| Formula | Symmetry | System | Method | ω at 50% κ$_{ph}$ accumulation [cm-1] | ω at 90% κ$_{ph}$ accumulation [cm-1] |
|---|---|---|---|---|---|
| γ-Zn3(PO4)2 | P21/c | at 300 K | r2SCAN | 55 | 217 |
| SrSnIrO6 | P-31c | at 300 K | r2SCAN | 56 | 115 |
| Ca4IrO6 | R-3c | at 300 K | r2SCAN | 75 | 213 |
| trigonal Li$_{2}$BaMg(PO$_{4}$)$_{2}$ | P$\bar{3}$ | calculated at 300 K | r2SCAN | 58 | 231 |
| L10-ordered MnIr | - | calculated at 300 K | r2SCAN | 82 | 154 |
| tetragonal CaZnAsF | P4/nmm | calculated at 300 K | r2SCAN | 59 | 226 |
| PdP2 | Pa-3 | at 600 K | r2SCAN | 97 | 166 |
| PdSe2 | P21/c | at 300 K | r²SCAN+rVV10 | 45 | 157 |
| tetragonal Zn$_{2}$MnO$_{4}$ | P4$_{3}$22 | calculated at 300 K | r²SCAN+U | 57 | 94 |
| triclinic NbV$_{2}$O$_{6}$ | P1 | calculated at 300 K | r²SCAN+U | 76 | 230 |
| cubic distrontium germanide | Fm$\bar{3}$m | calculated at 300 K | r2SCAN | 53 | 100 |
| monoclinic Sr$_{6}$Se$_{5}$S | C2/m | calculated at 300 K | r²SCAN+rVV10 | 62 | 113 |
| cubic Ba$_{2}$AuP | Fm$\bar{3}$m | calculated at 300 K | r²SCAN+rVV10 | 59 | 106 |
| rhombohedral germanium monoarsenide | R3m | calculated at 300 K | r²SCAN+rVV10 | 62 | 108 |
| Cs2Ag2TiS4 | P42/mcm | at 300 K | r²SCAN+rVV10 | 29 | 76 |
| BiCuNiS3 | P212121 | at 600 K | r2SCAN | 25 | 71 |
| orthorhombic K$_{2}$Pd$_{3}$S$_{4}$ | Fddd | calculated at 300 K | r2SCAN | 84 | 160 |
| orthorhombic MgGaF$_{5}$ | P2$_{1}$2$_{1}$2$_{1}$ | calculated at 600 K | r2SCAN | 63 | 153 |
| Zn2PtO4 | Imma | at 600 K | r2SCAN | 54 | 160 |
| orthorhombic AgCrSnSe$_{2}$S$_{2}$ | Imm2 | calculated at 600 K | r2SCAN | 32 | 94 |
| Ba2BiFeO6 | Fm-3m | at 600 K | r²SCAN+U | 76 | 284 |
| monoclinic CaCuP$_{2}$O$_{7}$ | P2$_{1}$/c | calculated at 600 K | r2SCAN | 65 | 209 |
| double perovskite bismuth iron chromium oxide | - | calculated at 300 K | r²SCAN+U | 43 | 154 |
| Tm2O3 | Ia-3 | at 300 K | r2SCAN | 48 | 119 |